DFT results

r²SCAN+rVV10 gives the reaction [C4H10O3P]* + Mo(cht)(CO)3 → [C4H10O3P]Mo(cht)(CO)2* + CO (Mo(cht)(CO)3 = tricarbonyl(cycloheptatriene)molybdenum) at a full inhibitor layer of butylphosphonic acid (bound by BuPO3H2 + OH* → PC4H10O3* + H2O; 3.4 per nm²), less one molecule per cell, on amorphous SiO2 with 4.1 OH per nm² (1.45 nm² cell) (remark: an unconfirmed saddle; one patch of a glass that a learned potential made; the slab has a lower form) a Bader atomic charge of the O atom taking part in the reaction, at the transition state of -1.53 e, a Bader atomic charge of the Mo atom taking part in the reaction, at the transition state of 1.48 e and a Bader atomic charge of the C atom taking part in the reaction, at the transition state of 1.08 e.
r²SCAN+rVV10 predicts that the reaction Hf(NMe2)4 → HfC8H24N4(H)* (in which the surface's O-H bond parts, with what it took from the surface in brackets; Hf(NMe2)4 = tetrakis(dimethylamido)hafnium) at a full inhibitor layer of butylamine (bound by BuNH2 + OH* → C4H10N* + H2O; 4.2 per nm²) on amorphous HfO2 with 6.7 OH per nm² (1.19 nm² cell) (remark: an unconfirmed saddle; one patch of a glass that a learned potential made) has a Bader atomic charge of the O atom taking part in the reaction, at the transition state of -1.34 e, a Bader atomic charge of the H atom taking part in the reaction, at the transition state of 0.55 e and a Bader atomic charge of the N atom taking part in the reaction, at the transition state of -1.24 e.
r²SCAN+rVV10 predicts that the reaction O-H* + Hf(NMe2)4 → O-Hf(NMe2)3* + HNMe2 (Hf(NMe2)4 = tetrakis(dimethylamido)hafnium) at a full inhibitor layer of (dimethylamino)trimethylsilane (bound by SiMe3(NMe2) + H* → SiC3H9* + C2H7N; 2.7 per nm²) on a-Al<sub>2</sub>O<sub>3</sub> (7.2 OH/nm²) (1.11 nm² supercell) (remark: one patch of a glass that a learned potential made; the slab has a lower form) has a Bader atomic charge of the O atom taking part in the reaction, at the transition state of -1.51 e, a Bader atomic charge of the H atom taking part in the reaction, at the transition state of 0.55 e, a Bader atomic charge of the Hf atom taking part in the reaction, at the transition state of 2.49 e and a Bader atomic charge of the N atom taking part in the reaction, at the transition state of -1.26 e.
r²SCAN+rVV10 predicts that the reaction RuO4 → RuO3* + O* at a full inhibitor layer of CF3COOH (bound by CF3COOH → C2O2F3* + ½ H2; 6.3 per nm²) on bare Ru(0001) (1.57 nm² cell) (remark: the inhibitors move aside, over an unknown barrier) has a Bader atomic charge of the O atom taking part in the reaction, at the transition state of -0.90 e.